[DFT (PBEsol)] ZnMg5 (space group Amm2), under biaxial strain of +1% in the (100) plane: cell volume per atom = 21.0 Å^3/atom
[DSH] C5H4Br2OS2 (space group C2/c), under 3 GPa pressure: calculated direct band gap = 4.017 eV
[HSE06 hybrid DFT] Nb2TiCaO8 (space group I-4m2): ΔHf = -2.77 eV/atom
[r2SCAN meta-GGA] SnCdPb2Se4 (space group R-3m): electron band mass = 0.15 mₑ
[vdW-DF2] Nb2Cu3Al (space group P63/mmc): density of states N(E) averaged over approximately EF ± 0.4 eV = 1.143 states/eV per atom, maximum local spin moment = 0.000 Bohr magnetons
[DFT (PBEsol)] CoAl2Ru2 (space group R3m) (remark: doubtful): magnetization M = 0.16 μ_B/atom
[HSE06 hybrid DFT] Pt5CoSi3 (space group I-4m2): density of states N(E) averaged over approximately EF ± 0.2 eV = 0.130 states/eV per atom
[LDA+U] C10H24Cu2N4O8 (space group P-1), at 8 GPa (remark: not the ground state; doubtful): orientationally averaged effective hole mass (harmonic average) = 1.905 mₑ
[DFT (PBEsol)] ordered Sc0.5In0.5N (space group R-3m): orientationally averaged effective hole mass (harmonic average) = 0.401 mₑ, Voigt–Reuss–Hill shear modulus = 110.3 GPa, E_Hill = 278.6 GPa, c11 = 384.6 GPa, c12 = 114.0 GPa
[PBEsol+D3] BeRbSb (space group P6_3/mmc): lowest ω_opt(Γ) (< 0 if imaginary) = 44.07 cm^-1
[DFT (PBEsol)] Mo2WNi3AlGe2 (space group Pm): ΔHf = -0.14 eV/atom
[DFT (PBEsol)] ordered Mg0.5Zn0.5LaIn (space group Cmcm) (remark: doubtful: it relaxed to a cell whose proportions differ from the given one's by over 8%): bulk elastic modulus = 50 GPa
[SCAN+rVV10] Mn3Si (space group P63/mmc), on the lattice of Mn3Ge: density of states N(E) averaged over approximately EF ± 0.2 eV = 0.746 states/eV per atom, spin polarization near EF = -33.12 %, maximum local spin moment = 1.843 Bohr magnetons [experiment: unstrained Mn3Si (D0_3, Fm-3m): ordered moment = 0.19 μB (for Mn, 4.2 K, B/D sites)]
[DFT (PBEsol)] PdPtFe3Mn (space group Pmm2) (remark: doubtful): lowest ω_opt(Γ) (< 0 if imaginary) = 78.42 cm^-1
[MS0] ordered Sn0.2Ge0.4Si0.4 (space group Imm2) (remark: doubtful: it includes the strain energy of another functional's geometry): ΔHf = 0.11 eV/atom
[r2SCAN meta-GGA] orthorhombic CuSrO2, under uniaxial strain of +2% in the [010] direction, other dimensions fixed: magnetization M = 0.25 μ_B/atom
[SCAN+rVV10] CuMn2Ge (space group P4/mmm), parallel spin configuration: cell volume per atom = 12.5 Å^3/atom
[N12-SX] NbTaS (space group P4mm): calculated bandgap = 0.00 eV
[DFT-LDA] GaAu2S3 (space group Cc): density of states N(E) averaged over approximately EF ± 0.4 eV = 0.268 states/eV per atom
[PBEsol+SOC] CoPt7 (space group Fm-3m) (remark: doubtful): magnetization M = 0.41 μ_B/atom
[DFT-LDA] PbSn5Se8 (space group C2/m) (remark: doubtful: it includes the strain energy of another functional's geometry): ΔHf = -0.41 eV/atom
[TM] cubic ZrBaO3 (space group Pm-3m): calculated bandgap = 3.26 eV [experiment: band gap = 5.3 eV (cubic perovskite)]
[PBEsol+SOC] Ga2Al4IrCe (space group P4/mmm), under 1.5 GPa pressure: density of states N(E) averaged over approximately EF ± 0.2 eV = 1.207 states/eV per atom
[rVV10] ReLi2Cl6 (space group P-31m), in the Li2ReBr6 lattice: bulk elastic modulus = 4 GPa
[rVV10] C7H7FO4 (space group P-1): cell volume per atom = 9.5 Å^3/atom
[r2SCAN meta-GGA] Sn4InNi2Au (space group P-3m1), under biaxial strain of -0.5% in the (11-20) plane: strain perpendicular to the (11-20) plane = 0.469 %
[SevenNet-l3i5 (machine-learned potential)] Ir6NbTi5 (space group Immm): ΔHf = -0.81 eV/atom
[DFT-LDA] TaBi2NaO6 (space group R3), ordered R3 structure with 50% unlike-atom pairs (remark: doubtful: it includes the strain energy of another functional's geometry): energy per atom referenced to the R3-ordered phase with 100% unlike pairs = 21.14 meV atom⁻¹
[rVV10] C6F8O4 (space group P-1), under 3 GPa pressure (remark: doubtful): orientationally averaged effective hole mass (harmonic average) = 8.590 mₑ
[optB86b-vdW] Nb2TiSi2 (space group P4/mbm) (remark: doubtful: it includes the strain energy of another functional's geometry): ΔHf = -0.75 eV/atom
[r2SCAN meta-GGA] In2Cu3 (space group R-3m): cell volume per atom = 17.0 Å^3/atom
[DFT (PBEsol)] Pb2HgBa4 (space group R-3m), in the Sr4HgPb2 lattice: Voigt–Reuss–Hill shear modulus = 12.26 GPa, E_Hill = 33.17 GPa, c11 = 58.00 GPa, c12 = 34.81 GPa, c13 = 24.92 GPa, c33 = 53.20 GPa